Computed values

formula, symmetry, theory, result
SnZn2Mg2SiO8, "C2/m, no. 12", r2SCAN+rVV10, calculated E_g (direct) 3.237 eV
Ba2AlSbO6, Fm-3m, HISS+SOC, calculated E_g (direct) 4.792 eV; polycrystalline shear modulus in the Voigt-Reuss-Hill approximation 108.2 GPa; Hill-averaged Young's modulus 270.5 GPa; elastic tensor component C11 265.2 GPa; elastic tensor component C12 138.1 GPa; elastic tensor component C44 154.5 GPa
beryllium zinc cadmium telluride BeZn2CdTe4, "P-42m, no. 111", evGW@r2SCAN, calculated E_g (direct) 2.677 eV
MgPbCdO2ICl, Cm, MS-B86bl, calculated E_g (direct) 3.159 eV